{"formula": "ZnTe:As (F-43m, N_As = 5.6×10²⁰ cm⁻³, 3.12% of Te sites)", "case": "neutral dopants in a periodic supercell, lattice constants fixed at the undoped r2SCAN+rVV10 values, without SOC", "xc": "r²SCAN", "remark": "not checked against measurements", "hole–dopant coupling strength (RMS matrix element × cell volume, Δk = 0.52 Å⁻¹, 0.21 eV from the VBM) [eV Å³]": 51}
{"formula": "AlSb:Ge (F-43m, N_Ge = 5.4×10²⁰ cm⁻³, 3.12% of Sb sites)", "case": "neutral dopants in a periodic supercell, lattice constants fixed at the undoped r2SCAN+rVV10 values, without SOC", "xc": "TASK on r2SCAN geometries", "remark": "not checked against measurements", "hole–dopant coupling strength (RMS matrix element × cell volume, Δk = 0.51 Å⁻¹, 0.21 eV from the VBM) [eV Å³]": 44}
{"formula": "InSb:Mg (F-43m, N_Mg = 2.3×10²⁰ cm⁻³, 1.56% of In sites)", "case": "neutral dopants in a periodic supercell, lattice constants fixed at the undoped r2SCAN+rVV10 values, without SOC", "xc": "LAK on r2SCAN geometries", "remark": "not checked against measurements", "hole–dopant coupling strength (RMS matrix element × cell volume, Δk = 0.42 Å⁻¹, 0.18 eV from the VBM) [eV Å³]": 27}
{"formula": "ZnTe:Li (F-43m, N_Li = 5.6×10²⁰ cm⁻³, 3.12% of Zn sites)", "case": "neutral dopants in a periodic supercell, lattice constants fixed at the undoped r2SCAN+rVV10 values, without SOC", "xc": "r²SCAN", "remark": "not checked against measurements", "hole–dopant coupling strength (RMS matrix element × cell volume, Δk = 0.52 Å⁻¹, 0.21 eV from the VBM) [eV Å³]": 28}